Simulation summary

crystal & symmetry & system & functional & remark & result \\
\hline
orthorhombic SrEu$_2$Zn(010) & Cmcm, no. 63 & - & RPBE & relaxed again to a volume 10% larger than its try's & RPBE-calculated nitrogen adsorption energy ΔE_N* -1.50 eV \\
monoclinic Ni$_8$ZnSi$_2$(51$\bar{1}$) & C2/m, no. 12 & - & RPBE & - & RPBE-calculated nitrogen adsorption energy ΔE_N* -0.15 eV \\
tetragonal ScZr$_4$N$_4$ & I4/m, no. 87 & - & RPBE & −2.99 eV on another face & RPBE-calculated nitrogen adsorption energy ΔE_N* -3.40 eV \\
L12 Ni$_3$Ge(111) & - & slab: large & RPBE & - & RPBE-calculated nitrogen adsorption energy ΔE_N* 0.25 eV; RPBE-calculated oxygen adsorption energy ΔE_O* 0.52 eV; DFT-RPBE ΔΔE_ads(N − O) -0.272 eV \\
HfZr2Mn9 & P3m1 & (10-10) surface & RPBE & relaxed again to a volume 10% smaller than its try's & RPBE-calculated nitrogen adsorption energy ΔE_N* -2.04 eV \\
orthorhombic Zr$_3$Mn$_2$Ga$_6$(011) & Pmmn, no. 59 & - & RPBE & - & RPBE-calculated nitrogen adsorption energy ΔE_N* -1.14 eV \\
Lu3P2S & P-3m1 & (10-12) surface & RPBE & - & RPBE-calculated nitrogen adsorption energy ΔE_N* 0.40 eV \\
monoclinic TiMn$_3$(110) & Cm, no. 8 & - & RPBE & relaxed again into space group P3m1, with a volume 10% smaller than its try's & RPBE-calculated nitrogen adsorption energy ΔE_N* -2.03 eV \\
Ti2NbAl & Cmcm & - & RPBE & −2.85 eV and −2.53 eV on other faces & RPBE-calculated nitrogen adsorption energy ΔE_N* -2.51 eV \\
cubic Zr$_2$TcIn(110) & Fm$\bar{3}$m, no. 225 & - & RPBE & - & RPBE-calculated nitrogen adsorption energy ΔE_N* -2.10 eV \\
tetragonal LiSn$_3$Te$_4$(001) & I4/mmm, no. 139 & - & RPBE & - & RPBE-calculated nitrogen adsorption energy ΔE_N* 2.09 eV \\
Sc3Te2Se2 & C2/m & (001) surface & RPBE & - & RPBE-calculated nitrogen adsorption energy ΔE_N* -0.11 eV \\